Calculated properties

Formula & System & Theory & Remark & Result \\
\hline
amorphous SiO₂ with 4.1 OH/nm² & reaction O-H* + Hf(OtBu)4 → O-Hf(OtBu)3* + tBuOH (Hf(OtBu)4 = tetrakis(tert-butoxo)hafnium) at a full inhibitor layer of butylphosphonic acid (bound by BuPO3H2 + OH* → PC4H10O3* + H2O; 3.4 per nm²), cell footprint 1.45 nm² & optB88-vdW//r²SCAN+rVV10 & not checked against measurements; from a constrained structure, not a true saddle; one patch of a glass that a learned potential made; other bonds change too; the slab has a lower form & transition-state energy relative to the separated reactants 5.56 eV \\
amorphous Si3N4 with 4.3 NH2 and 4.3 NH per nm² & reaction [C4H10O3Si]H* + HfCp(NMe2)3 → [C4H10O3Si]Hf(C5H5)(NMe2)2* + HNMe2 (HfCp(NMe2)3 = (cyclopentadienyl)tris(dimethylamido)hafnium) at a full inhibitor layer of butyltrihydroxysilane (bound by Si(nBu)(OH)3 + NH2* → SiC4H11O3* + NH3; 3.4 per nm²), 1.16 nm² cell & optB88-vdW//r²SCAN+rVV10 & not checked against measurements; an unconfirmed saddle; its edge-sharing tetrahedra may be unusually reactive; one patch of a glass that a learned potential made; the slab has a lower form & transition-state energy relative to the separated reactants -0.29 eV; activation energy from the adsorbed state 0.75 eV \\
clean Ru(0001) & reaction Ru(dmbd)(CO)3 → Ru(dmbd)(CO)2* + CO* (Ru(dmbd)(CO)3 = tricarbonyl(2,3-dimethylbutadiene)ruthenium) at a full inhibitor layer of butanal (bound by butanal → C4H7O* + ½ H2; 3.8 per nm²), cell footprint 1.57 nm² & optB88-vdW//r²SCAN+rVV10 & not checked against measurements; an unconfirmed saddle; the inhibitors move aside, over an unknown barrier; the top may be a constrained point on the way into the layer & transition-state energy relative to the separated reactants 0.51 eV; activation energy from the adsorbed state 1.26 eV \\
clean W(110) & reaction Hf(NMe2)4 → C8H23HfN4* + H* (by C-H scission; Hf(NMe2)4 = tetrakis(dimethylamido)hafnium) at a full inhibitor layer of 1-hexyne (bound by BuCCH → C6H9* + ½ H2; 5.4 per nm²), less one molecule per cell,, cell footprint 1.48 nm² & rev-vdW-DF2//r²SCAN+rVV10 & not checked against measurements & transition-state energy relative to the separated reactants 1.36 eV; activation energy from the adsorbed state 1.83 eV; E_TS(inhibited) − E_TS(uninhibited), each at its best site 4.40 eV \\
amorphous Al2O3 with 7.2 OH per nm² & reaction Ru(tmm)(CO)3 → Ru(tmm)(CO)2* + CO (Ru(tmm)(CO)3 = tricarbonyl(trimethylenemethane)ruthenium) at a full inhibitor layer of acetylacetone (enol) (bound by Hacac + OH* → C5H7O2* + H2O; 3.6 per nm²), 1.11 nm² cell & rev-vdW-DF2//r²SCAN+rVV10 & not checked against measurements; a higher saddle may lie on the way; a surface atom is drawn up, over an unknown barrier; an unconfirmed saddle; one patch of a glass that a learned potential made; the slab has a lower form & transition-state energy relative to the separated reactants 2.27 eV; activation energy from the adsorbed state 2.77 eV; E_TS(inhibited) − E_TS(uninhibited), each at its best site 1.40 eV \\